DFT results

Calculations on Cu5InSb (P4/mmm) with hybrid DFT (HSE06) yield a volume of 15.9 Å^3/atom.
Calculations on Li3POSe3 (Cm) with MACE-MPA-0 (machine-learned potential) yield a shear modulus (VRH average) of 13.82 GPa, a modulus of elasticity (Hill average) of 36.11 GPa, a Poisson's ratio νH in the Hill approximation of 0.306, a polycrystalline P-wave velocity of 3.946 km s⁻¹, a speed of sound (shear waves, polycrystal) of 2.084 km s⁻¹ and a Debye temperature from elastic constants of 256.1 K.
Calculations on NbCoSi (F-43m) (under uniaxial strain of +3% in the [111] direction) with BEEF-vdW yield an energy relative to the unstrained structure of 10.26 meV atom⁻¹ and a longitudinal stress in uniaxial tension (+) or compression (−) of 7.512 GPa.
With DFT-LDA, we obtain for HgBe3S2Se2 (Pmm2) (+0.8% isotropic strain within the (001) plane) an energy relative to the unstrained structure of 0.756 meV atom⁻¹ and an avg. in-plane stress (+ = tension) of 0.910 GPa.